Simulation summary

- Au3SrBa2O6 (C2/m, no. 12): WC density of states within about 0.4 eV of the Fermi level 1.041 states/eV per atom, energy of mixing from BaAuO2 and SrAuO2 in the R-3m structure 0.920 meV/atom